First-principles data

* low-cristobalite SiO2(101) carrying 4.9 single (Q³) SiOH groups per 100 Å², reaction Y-O-H* + LaCp3 → Y-O-La(C5H5)2* + CpH (next cycle's ligand exchange; following O-H* + YCp3 → O-Y(C5H5)2* + CpH and then O-Y(C5H5)2* + H2O → O-Y(C5H5)(OH)* + CpH and then O-Y(C5H5)(OH)* + H2O → O-Y(OH)2* + CpH; the grafted Y is bonded to three O and one OH of the surface), slab area 1.63 nm² per cell: HSE06-D3(BJ)//r²SCAN+rVV10 (remark: not checked against measurements; a surface group had already gained or lost an atom, unlike in the equation; the starting fragment isn't quite the equation's) E_ads before reaction (negative = bound) -1.95 eV, reaction energy with reactants and products at infinite separation -0.25 eV, E(separated products) − E(separated reactants) at the best site found -0.89 eV, ΔE_rxn from separated reactants to products still adsorbed on the surface -0.94 eV, ΔE for desorption of the volatile product 0.69 eV
* otherwise Cl-covered Ge(001)-2×1, reaction SiH3CH3(g) → SiH3* + CH3* (dissociative adsorption) at the two atoms of one dimer (bare Ge and bare Ge), 2.56 nm² cell: r²SCAN+rVV10 (remark: not checked against measurements) reactant adsorption energy (negative if bound) -0.94 eV, reaction energy with the separated reactants as the zero of energy, to the product -1.79 eV
* NH2/NH-terminated β-Si3N4(0001) (6.0 NH2 nm⁻², 6.0 NH nm⁻²), reaction N-SiCl3* + NH2 → N-SiCl2(NH2)* + Cl (ligand's substitution by a radical; following N-H* + SiCl4 → N-SiCl3* + HCl; the grafted Si is bonded to one NH of the surface), periodic surface cell, 1.50 nm²: RPBE//r²SCAN+rVV10 (remark: not checked against measurements; the surface has already gained unpaired spins) reactant adsorption energy (negative if bound) -0.54 eV
* clean α-Al2O3(0001), etch step SF6(g) → 3 F (each on 1 Al) + SF3 (near the surface, with no covalent bond to it), where the SF3 is held as a cation (SF6 breaking its S-F bond), 1.37 nm^2 surface supercell: RPBE//r²SCAN+rVV10 (remark: not checked against measurements) reactant adsorption energy before reaction (negative means binding) 0.17 eV, reaction energy with the separated reactants as the zero of energy -2.79 eV
* α-AlF3(01-12) at its fivefold-coordinated site, ligand transfer F* + AlCl(CH3)2 → Cl* + AlF(CH3)2, which hands Cl to a top Al atom (originally bonded to 5 F), 1.92 nm^2 surface supercell: r²SCAN+rVV10 (remark: not checked against measurements) reactant adsorption energy before reaction (negative means binding) -2.23 eV
* hydroxylated (001) surface of anatase TiO2, bearing 4.7 terminal OH groups per square nanometre, reaction OH* + EtOH → OEt* + H2O (surface group's replacement), periodic surface cell, 1.28 nm²: RPBE//r²SCAN+rVV10 (remark: not checked against measurements) reactant adsorption energy (negative if bound) -0.34 eV, energy of the separated products relative to the separated reactants 0.09 eV, reaction energy to the adsorbed product state, referenced to the separated reactants, before desorption 0.55 eV, energy cost of desorbing the gaseous product from the surface -0.46 eV
* W(110), with half a layer of O in threefold hollows (2×1), reaction TiCl4 → TiCl3* + Cl* (dissociative adsorption), 1.13 nm² cell: RPBE//r²SCAN+rVV10 (remark: not checked against measurements) reactant adsorption energy (negative if bound) 0.34 eV, reaction energy with the separated reactants as the zero of energy, to the product -0.13 eV
* clean 2×1 surface of pseudomorphic Si0.5Ge0.5(001) with the Si in-plane lattice parameter (in-plane strain −2.0%), reaction Si2H6(g) → Si2H5* + H* (dissociative adsorption; Si2H5 goes to the Ge atom and H to the Si atom) at the two atoms of one dimer (bare Si and bare Ge), periodic surface cell, 2.36 nm²: RPBE//r²SCAN+rVV10 (remark: not checked against measurements; one random arrangement of the alloy) reactant adsorption energy (negative if bound) 0.09 eV, reaction energy with the separated reactants as the zero of energy, to the product -1.09 eV
* Si(100)-(2×1):Br with one Br per dimer atom, etch step F2(g) → F (on a further Br) + F (on the site's neighbour Br), with the surface's Si-Br parted (the first reaction of F2 near the Si-Si back bond of (*Si)2SiBr2; once the site has reacted with 1 Br2), supercell cross-section 1.18 nm²: RPBE//r²SCAN+rVV10 (remark: not checked against measurements; includes the strain of a crowded layer; one ligand starts as a bridge to another atom) E_ads of the reactant (negative if bound) -0.07 eV, product energy minus the sum of the isolated reactant energies -2.11 eV
* fluorinated (-111) surface of monoclinic HfO2 with 18.3 F atoms per nm², ligand transfer F* + HBr → Br* + HF, which hands Br to a top Hf atom (originally bonded to 5 F and 3 O), 1.31 nm^2 surface supercell: HSE06-D3(BJ)//r²SCAN+rVV10 (remark: not checked against measurements; the starting site has a lower form; the surface is metastable, as it has a lower form) reactant adsorption energy before reaction (negative means binding) -0.39 eV, reaction energy from the separated reactants to the separated products, in the surface's lowest form found 0.27 eV
* H-terminated diamond(111) with one H per top C atom, etch step (*C)3CH + Br(g) → (*C)3C• + HBr(g) (Br• taking H), 0.88 nm^2 surface supercell: HSE06-D3(BJ)//r²SCAN+rVV10 (remark: not checked against measurements; its electronic state is in doubt; the gas has taken charge in one state, which semilocal DFT tends to put too low; without the halogen atom's spin-orbit coupling) reactant adsorption energy before reaction (negative means binding) -0.66 eV
* clean GaAs(001)-β2(2×4), reaction Si2H6(g) → SiH3* + SiH3* (dissociative adsorption; SiH3 goes to the Ga atom and SiH3 to the As atom) at a threefold atom at the trench's edge and the dimer atom that it bears (bare Ga and bare As), 2.55 nm² cell: ωB97M-V//r²SCAN+rVV10 (remark: not checked against measurements) reactant adsorption energy (negative if bound) -0.67 eV, reaction energy with the separated reactants as the zero of energy, to the product -1.26 eV